{"compound": "IrB", "space_group": "P63/mmc", "method": "PBE", "magnetic moment [Bohr magnetons per atom]": 0.00}
{"compound": "orthorhombic ZrOsGe", "space_group": "Pnma", "method": "r2SCAN", "magnetic moment [Bohr magnetons per atom]": 0.00}
{"compound": "cubic Ca₂SbBr", "space_group": "Fm-3m", "method": "r2SCAN", "magnetic moment [Bohr magnetons per atom]": 0.00}
{"compound": "orthorhombic Ba₂PdAu", "space_group": "Pmn2₁", "method": "r2SCAN", "magnetic moment [Bohr magnetons per atom]": 0.00}
{"compound": "beta-PrZnPO", "space_group": "R-3m", "method": "r2SCAN", "remark": "4f moments left out", "magnetic moment [Bohr magnetons per atom]": 0.00}
{"compound": "alpha-neodymium metaborate", "method": "r2SCAN", "remark": "4f moments left out", "magnetic moment [Bohr magnetons per atom]": 0.00}
{"compound": "LaPtAl2", "space_group": "Cmcm", "method": "r2SCAN", "magnetic moment [Bohr magnetons per atom]": 0.00}
{"compound": "ScNbN2", "space_group": "R-3m", "method": "PBE", "magnetic moment [Bohr magnetons per atom]": 0.00}
{"compound": "trigonal Th₂N₂Se", "space_group": "P-3m1", "method": "r2SCAN", "magnetic moment [Bohr magnetons per atom]": 0.00}
{"compound": "tetragonal Ti₂MoSb₂", "space_group": "I4/mmm", "method": "r2SCAN", "remark": "the magnetic order is undecided", "magnetic moment [Bohr magnetons per atom]": 0.04}
{"compound": "cubic NaLuTe₂", "space_group": "Fd-3m", "method": "r2SCAN", "magnetic moment [Bohr magnetons per atom]": 0.00}
{"compound": "CsAlSe2", "space_group": "C2/c", "method": "r2SCAN", "magnetic moment [Bohr magnetons per atom]": 0.00}
{"compound": "PrRhGe", "space_group": "P4/nmm", "method": "r2SCAN", "remark": "4f moments left out", "magnetic moment [Bohr magnetons per atom]": 0.07}
{"compound": "tetragonal Zr₂Ru₂PtGe₂", "space_group": "P-4m2", "method": "r2SCAN", "magnetic moment [Bohr magnetons per atom]": 0.00}
{"compound": "orthorhombic Gd₂RuPd", "space_group": "Amm2", "method": "r2SCAN", "magnetic moment [Bohr magnetons per atom]": 0.00}
{"compound": "NaYPo2", "space_group": "I41/amd", "method": "r2SCAN+rVV10", "magnetic moment [Bohr magnetons per atom]": 0.00}
{"compound": "monoclinic ThN₂H₂", "space_group": "P2₁/c", "method": "r2SCAN+rVV10", "magnetic moment [Bohr magnetons per atom]": 0.00}
{"compound": "orthorhombic WTe₂ (tungsten telluride)", "space_group": "Pnma", "method": "r2SCAN+D4", "magnetic moment [Bohr magnetons per atom]": 0.00}
{"compound": "LiCaPtSb", "space_group": "F-43m", "method": "r2SCAN", "magnetic moment [Bohr magnetons per atom]": 0.00}
{"compound": "orthorhombic BaScSnSe", "space_group": "Cmcm", "method": "r2SCAN", "magnetic moment [Bohr magnetons per atom]": 0.00}
{"compound": "hexagonal Dy₃RuPt₂Sn₃", "space_group": "P-62m", "method": "r2SCAN", "remark": "4f moments left out", "magnetic moment [Bohr magnetons per atom]": 0.00}
{"compound": "tetragonal LaOs₂P₂", "space_group": "I4/mmm", "method": "PBE", "magnetic moment [Bohr magnetons per atom]": 0.00}
{"compound": "TbNi4Zn", "space_group": "F-43m", "method": "r2SCAN", "remark": "4f moments left out", "magnetic moment [Bohr magnetons per atom]": 0.11}
{"compound": "cubic RaBaPt", "space_group": "F-43m", "method": "r2SCAN+rVV10", "magnetic moment [Bohr magnetons per atom]": 0.00}
{"compound": "rhombohedral RbTl(IO₃)₂", "space_group": "R3m", "method": "r2SCAN", "magnetic moment [Bohr magnetons per atom]": 0.00}
{"compound": "Ho2RuPt", "space_group": "P4/mmm", "method": "r2SCAN", "remark": "4f moments left out", "magnetic moment [Bohr magnetons per atom]": 0.00}
{"compound": "tetragonal ThRhPt", "space_group": "I4/mmm", "method": "r2SCAN", "magnetic moment [Bohr magnetons per atom]": 0.00}
{"compound": "rhombohedral Ba₃P₂ (barium phosphide)", "space_group": "R-3c", "method": "r2SCAN+rVV10", "magnetic moment [Bohr magnetons per atom]": 0.00}
{"compound": "TlSe-type thallium indium ditelluride", "method": "r2SCAN+rVV10", "magnetic moment [Bohr magnetons per atom]": 0.00}
{"compound": "antiperovskite Sc₃InN", "space_group": "Pm-3m", "method": "r2SCAN", "magnetic moment [Bohr magnetons per atom]": 0.00}
{"compound": "rhombohedral HgSnF₆", "space_group": "R-3", "method": "r2SCAN+rVV10", "magnetic moment [Bohr magnetons per atom]": 0.00}
{"compound": "TbSc2ZrP4", "space_group": "I4/mmm", "method": "r2SCAN", "remark": "4f moments left out", "magnetic moment [Bohr magnetons per atom]": 0.00}